At the r2SCAN+rVV10 level, the reaction O-H* + Hf(NMe2)4 → O-Hf(NMe2)3* + HNMe2 (Hf(NMe2)4 = tetrakis(dimethylamido)hafnium) at a full inhibitor layer of butanoic acid (bound by nPrCOOH + OH* → C4H7O2* + H2O; 3.4 per nm²), less one molecule per cell, on amorphous SiO2 with 4.1 OH per nm² (1.45 nm² cell) (remark: not checked against measurements; one patch of a glass that a learned potential made; the slab has a lower form) shows a ΔE, separated reactants → adsorbed products of -2.85 eV and an overall reaction energy, separated reactants to separated products of -1.87 eV.
At the r2SCAN with a full core hole level, an O atom (neighbours Ga at 1.92 Å (which has 4 O), Ga at 1.94 Å (4 O), Zn at 1.99 Å (5 O), In at 2.28 Å (6 O); 2.47 Å from the defect) at an O vacancy (charge +2; the missing O was bonded to 2 In and 1 Ga; nearest metals Ga at 2.4 Å, In at 2.5 Å, In at 2.5 Å, Ga at 3.0 Å and Zn at 3.1 Å) in InGaZnO4 (amorphous) (remark: such values missed their lab check; a learned potential made the glass) shows a chemical shift of the O K absorption edge onset vs. the same atom with the defect absent of -0.26 eV and an O K-edge XAS centroid shift vs. the same atom in the defect-free structure of 0.15 eV.